Computed values

Task: estimate the r²SCAN+rVV10 result for the band of the rock of BH2 bonded to Si (one mode per cell) at the reacting site after the step BH3(g) → BH2* + H* (at an adatom and the nearest rest atom (bare Si and bare Si)) on clean Si(111)-2×2 with adatoms (1.5 nm² cell) (remark: not checked against measurements; this method's intensities are noisy on Si and Ge, and weak ones by twofold or more; the product may have lower forms).
Answer: infrared intensity (per cell, field normal to the surface) 0.0 km/mol

Q: What does DFT (PBEsol) give for the band of the Si-I stretch of I bonded to Si (mixed with the skeletal bend at SiH2 bonded to I and O; one mode per cell) at the reacting site after the step O-H* + SiH2I2 → O-SiH2I* + HI on hydroxylated (101) face of α-cristobalite SiO<sub>2</sub> with 4.9 OH nm⁻² present as single silanols (cell area 1.6 nm²) (remark: not checked against measurements; the product may have lower forms; less sure, as it couples to atoms that were held)?
A: The infrared intensity (per cell, field normal to the surface) is 3.3 km/mol.